DFT results

At the harmonic transition-state theory on optB88-vdW//rev-vdW-DF2 level, the reaction (CH3)2NNH2* → N(CH3)2* + NH2* on Ru(0001) precovered with 5.9 Cl per nm² (1.02 nm² cell) (remark: the same calculation in rev-vdW-DF2 missed its lab check on clean surfaces' barriers; any barrier to entering the layer is left out; may be too fast, as any rise to the separated fragments isn't counted) shows a log10 of the reaction probability per collision from the gas (300 °C, if the layer doesn't block it) of 0.0. At the ωB97M-V/C-PCM//B3LYP-D4 level, Al-N bond breaking by F⁻(aq) in AlN modeled as an AlCl₂(H₂O)-NHAl(OH)₂(H₂O) cluster (3 further explicit waters, etchant at 1 mol/L, a path on which the metal first binds the new group) (remark: this method missed its lab check; the metal has fewer neighbors than in many solids, so may react far more easily than its film; the metal may hold too few waters; ωB97M-V's barriers on metals are below measured ones; forms with a further bridge, which can be much lower, were left out) shows a Gibbs energy barrier at 25 °C (largest rise from the reactants or any minimum reached first) of 52.3 kJ/mol and a log10 of the Eyring rate per bond in s⁻¹ (25 °C, 1 mol/L of etchant) of 3.6. According to RPBE//rev-vdW-DF2, the reaction MoHCp(CO)3* → MoCp(CO)3* + H* on Mo(110) precovered with 9.1 NH per nm² (1.75 nm² cell) (remark: an adsorbed state may be short-lived; it may split as it lands; the layer has a lower arrangement that the search missed; no saddle was found on the path) has an energy of the proposed path's top above the adsorbed reactant of 0.40 eV. According to DFT (r2SCAN), a Sn-for-Hf substitution neighboring a Ta-for-Hf substitution in monoclinic HfO₂ [P2₁/c, #14] (charge +1) has a Bader charge of O (mean over 2 atoms 3.1 Å from the defect's centre) of -1.31 e, a Bader charge of Hf (one atom 3.2 Å from the defect's centre) of 2.66 e, a Bader charge of O (one atom 3.2 Å from the defect's centre) of -1.30 e, a Bader charge of O (one atom 3.7 Å from the defect's centre) of -1.32 e, a Bader charge of O (one atom 3.8 Å from the defect's centre) of -1.34 e and a Bader charge of Hf (one atom 4.4 Å from the defect's centre) of 2.65 e. According to HSE06 on r2SCAN geometries, a Zn atom (bonded to 4 O; 2.74 Å from the defect) at interstitial H (charge +1; as a hydroxyl; nearest metals Ga at 2.3 Å, Zn at 2.3 Å, Zn at 2.7 Å, Ga at 2.8 Å and In at 3.0 Å) in a-InGaZnO₄ (low density, 5.53 g/cc) (remark: such values missed their lab check; a learned potential made the glass; the sign means little, as η is near 1) has a quadrupole coupling C_Q of ⁶⁷Zn of -13.8 MHz. At the HSE06+D3(BJ) level, the W_Hf substitutional defect near the interface of amorphous HfO₂ on 1L WS₂ (2.2 Å into the amorphous HfO2 from interface 1, at a site bonded to 7 O) (remark: one site in one model; one charge is only metastable; the defect moves or rebonds away from this site; not converged with the cell's size; its depth differs with its charge; this method missed its lab check; includes rebonding) shows a mass-weighted displacement ΔQ between the charge states (+1/-1) of 25.8 amu^½ Å. At the PBEsol on HSE06 geometries level, Au on Si's site next to Ge on Si's site in diamond cubic Si [Fd-3m] (charge +1, spin 1, about Cs symmetry, nucleus: Si with 3 Si at 2.34 to 2.36 Å and 1 Au at 2.43 Å, 2.43 Å from the atom with the most spin) (remark: the ground state is unsure) shows a net spin on the atom (in its Voronoi cell) of 0.218 electrons. According to r2SCAN+rVV10, the etch step *Ga + *AsH + HF(g) + HF(g) → *Ga-F + *AsH-H + HF(g) (HF splitting its H-F bond over Ga and AsH, with a second HF as the proton's relay) on As-dimer-terminated GaAs(100)-(2×2) with one H per dimer (1.28 nm² cell) has a length of the new Ga-F bond in the product of 2.04 Å and a length of the new As-H bond in the product of 1.52 Å. According to r2SCAN + Kubo-Greenwood on PBEsol geometries, randomly distributed substitutional W on Rh sites in RhAl [Pm3̄m, #221] (2.8 per 100 lattice sites, or 6% of the Rh sites, atoms at rest, averaged over directions) (remark: the extrapolation to zero broadening is over 20% unsure) has a residual resistivity of 67.9 μΩ cm and a residual resistivity per defect concentration of 24 μΩ cm per % of sites. At the PBE0-D3(BJ)/SMD//B3LYP-D4 level, HO₂⁻-induced Si–O scission in Si(OSiH₃)₂(OH)-OH (a cluster mimicking SiO₂) in aqueous medium via a pathway that preserves the reagent's O–O bond (3 further explicit waters, etchant at 1 mol/L, associative path) (remark: this method missed its lab check) shows a Gibbs energy barrier at 25 °C (largest rise from the reactants or any minimum reached first) of 75.5 kJ/mol and a log10 of the Eyring rate per bond in s⁻¹ (25 °C, 1 mol/L of etchant) of -0.4. According to dielectric-dependent r2SCAN hybrid on r2SCAN geometries, P on B's site at the B core of the 30° Shockley partial in BP [F-43m] (Burgers vector 1/6⟨112⟩, line along ⟨110⟩, glide plane (111), core structure: glide set, with its core atoms paired along the line, one defect per 12.8 Å of line) (remark: the same calculation in r2SCAN missed its lab check in Si; includes the potential of a charged line, which depends on the cell) has a binding energy to the dislocation (positive if they attract, charge +2) of 1.85 eV. At the BEEF-vdW on rescaled rev-vdW-DF2 geometries level, one substitutional hydrogen atom on the molybdenum sublattice 4.6 Å below the hexagonal MoSi₂(101̄1) surface terminated by silicon (H sits at the side of the vacancy, whose formation is included) (remark: the same calculation in rev-vdW-DF2 missed its lab check on pure metals) shows a substitution energy (H taken from gaseous ½ H2, Mo returned to solid Mo) of 3.78 eV. According to HSE06 ΔSCF on r2SCAN geometries, an O atom (of a hydroxyl; neighbours In at 2.28 Å (which has 6 O), In at 2.41 Å (6 O), In at 2.48 Å (6 O); H at 0.965 Å; 0.97 Å from the defect) at interstitial H (charge +1; as a hydroxyl; nearest metals In at 2.7 Å, Zn at 2.7 Å, Zn at 2.8 Å, In at 2.8 Å and In at 2.9 Å) in amorphous indium gallium zinc oxide with an atomic ratio of In:Ga:Zn = 4:1:1 (remark: a learned potential made the glass; without the cell's charged background, about 0.2 eV higher per unit of positive charge) has a core-level O 1s binding-energy shift (relative to its element's mean in the defect-free film) of 1.64 eV. At the optB86b-vdW on r2SCAN geometries level, interstitial Mn in TaB2 [P6/mmm] (remark: not checked against measurements; it pushes an atom of B off its site) shows a solution energy (against bulk Mn) of 5.00 eV. At the hybrid DFT (HSE06) level, an In-for-Ga substitution neighboring a missing Ga atom in wurtzite GaN [P6₃mc, #186] (charge -1, spin 1, about Cs symmetry, nucleus: N with 3 Ga at 1.92 to 1.93 Å, with the most spin, mean of 2 alike) shows a net p spin on the atom (in its PAW sphere) of 0.534 electrons. According to rev-vdW-DF2, the band of the O-H stretch of weakly hydrogen-bonded OH bonded to two Zr (one mode per cell) at the reacting site after the step O-H* + MoO2Cl2 → O-MoO2Cl* + HCl on hydroxylated monoclinic ZrO2(001), with 7.5 bridging OH per nm² (1.1 nm² cell) (remark: such values missed their lab check in r2SCAN+rVV10; the product may have lower forms) has a harmonic wavenumber of 3579 cm-1. At the r2SCAN+rVV10 level, an O atom (in C3NiO3; bonded to C; O-C 1.17 Å; one of 2 alike) of the adsorbed product of the step Ni(CO)4 → Ni(CO)3* + CO* on clean Rh(111) (coverage 1.01 per nm²) (remark: the product may have lower forms) shows a height above the adsorbate-free surface's top heavy atom of 2.9 Å. At the PBEsol at r2SCAN's lattice level, a N-for-O substitution neighboring a missing O atom in HfSiO₄ [I4₁/amd, #141] (charge +3, C1 symmetry) shows a bond length N-O (at the defect) of 1.537 Å. At the DD-RSH-CAM level, a Bi-for-In substitution in ordered In₀.₅Al₀.₅P [P4̄m2, #115] shows an emission width at 300 K (electron capture at charge +1) of 0.25 eV. At the DD-PBE0 on HSE06 geometries level, a Fe-for-Ga substitution neighboring a Mg-for-Ga substitution in beta-Ga₂O₃ (charge -1, spin 5/2, on the Ga site with 6 O at a mean 2.00 Å and the Ga site with 6 O at a mean 2.00 Å, about C1 symmetry, nucleus: Fe with 6 O at 1.89 to 2.17 Å, part of the defect and with the most spin) shows a net spin on the atom (in its Voronoi cell) of 4.309 electrons. According to r2SCAN+rVV10, the ligand transfer F* + SOCl2 → Cl* + SOFCl, which hands Cl to a top Hf atom (originally bonded to 6 F) on a-HfF₄ (1.39 nm² cell) (remark: one site of one small amorphous model) has a length of the new Cl-Hf bond in the product of 2.31 Å. According to PBE0-D3(BJ)//ωB97X-D3(BJ), the gas-phase ligand exchange TiCpCl3 + Al(CH3)3 → Ti(CH3)Cl3 + Al(CH3)2Cp (remark: not checked against measurements; a lower saddle may exist) has a transition-state enthalpy at 298 K (relative to the separated reactants, singlet path, step 1 of 2) of 139.4 kJ/mol. At the ωB97X-D3(BJ) level, gaseous Y(NH2)(NEtMe)2 (name: amidobis(ethylmethylamido)yttrium) shows a Hirshfeld charge on the Y atom of 0.78 e, a Hirshfeld charge on the amido ligand of -0.32 e and a Hirshfeld charge on each ethylmethylamido ligand of -0.23 e. At the DFT-PBEsol level, Ni [Fm3̄m, #225] (in shear on (111) along [1-10], other stresses relaxed) shows a shear modulus (at small strain) of 84 GPa. According to r2SCAN with a full core hole, an O atom (of a hydroxyl; neighbours Zn at 1.97 Å (which has 4 O), In at 2.14 Å (5 O), In at 2.55 Å (6 O); H at 0.974 Å; 0.97 Å from the defect) at interstitial H (charge +1; as a hydroxyl; nearest metals Zn at 2.3 Å, Ga at 2.6 Å, In at 2.6 Å, In at 2.7 Å and Ga at 2.9 Å) in amorphous indium gallium zinc oxide with an atomic ratio of In:Ga:Zn = 2:3:1 (remark: such values missed their lab check; a learned potential made the glass) has a shift of the onset of the O K-edge absorption (relative to the same atom without the defect) of 2.57 eV and a shift of the centroid of the O K-edge absorption (relative to the same atom without the defect) of 1.12 eV. At the r2SCAN+rVV10 level, the reaction O-H* + Ti(OMe)4 → O-Ti(OMe)3* + MeOH (first ligand exchange) on α-cristobalite SiO₂(101) at a hydroxyl coverage of 4.9 nm⁻² (one OH per silanol Si) (1.63 nm² cell) (remark: so low a frequency is only rough) shows a lower bound on the transition state's imaginary frequency of 159 cm-1. According to DFT (LDA), HfO₂ (polar orthorhombic, No. 29) doped with Y on 6.25% of cation sites and H on 3.12% of anion sites (stress-free, one quasi-random Hf30Y2O62H2 cell, uniform polarization reversal through the tetragonal structure) (remark: not checked against measurements) has a switching barrier of 70.8 meV per formula unit, an energy of the reversed state relative to the start, with the dopants left in place of 18.8 meV per formula unit and a spontaneous polarization (half the charge switched along c) of 52.6 μC/cm². At the r2SCAN on r2SCAN+rVV10 geometries level, a Ga atom (in C2H6Ga; bonded to 2 C, and to 2 F of the surface) of reacted GaMe3 (split into C2H6Ga (on Al and F) and CH3 (on Al)) on partially F-terminated AlN(0001) (three F to every four top Al atoms) (coverage 1.00 per nm²) (remark: the slab has an unscreened polarization field; other products may be lower) shows a Bader charge of Ga (ground state) of 1.50 e, a Bader charge of Ga (with the core hole, counting its charge) of 1.83 e and an adsorbate's gain of Bader electrons with the core hole (which overstates the charge transfer) of 0.19. At the DFT (r2SCAN) level, an O atom (neighbours Ga at 1.82 Å (which has 5 O), Ga at 1.85 Å (4 O), In at 2.09 Å (6 O); 3.66 Å from the defect) at interstitial H (charge -1; as H on metal; nearest metals Ga at 1.5 Å, Ga at 1.9 Å, Ga at 2.8 Å, In at 3.0 Å and Ga at 3.1 Å) in In-Ga-O in the amorphous phase (In:Ga at. ratio 1:2) (remark: not checked against measurements; a learned potential made the glass; usually not the lowest form at this charge; without the cell's charged background, about 0.2 eV higher per unit of positive charge; with the core hole its sign may differ) shows an initial-state O 1s binding-energy shift (relative to its element's mean in the defect-free film) of -0.30 eV and an initial-state O 1s binding-energy shift (relative to the same atom without the defect) of -0.32 eV. According to ωB97M-V//ωB97X-D3(BJ), the gas-phase dissociation PdCpH⁻ → PdH + Cp⁻ (remark: not checked against measurements) has a dissociation energy at 0 K of 1.70 eV. At the rev-vdW-DF2 level, the surface reaction Si₃H₈(ads) → SiH₃SiHSiH₃(ads) + H(ads) on Ni/Si-terminated NiSi(111) initially covered with PF₃ at 2.6 per nm² (1.16 nm² cell) (remark: not checked against measurements; an adsorbed state may be short-lived) shows a reaction energy (each species adsorbed separately) of -1.29 eV. According to DFT (r2SCAN), an In atom (bonded to 5 O; 3.28 Å from the defect) at an O vacancy (charge +2; the missing O was bonded to 2 In, 1 Ga and 1 Zn; nearest metals Ga at 1.6 Å, Zn at 1.9 Å, In at 2.5 Å, In at 2.7 Å and In at 3.3 Å) in amorphous indium gallium zinc oxide with an atomic ratio of In:Ga:Zn = 2:1:2 (remark: such values missed their lab check, which had only other elements; a learned potential made the glass; includes a lasting rearrangement of the glass) has a quadrupole coupling C_Q of ¹¹⁵In of 106 MHz and a field-gradient asymmetry η of 0.72.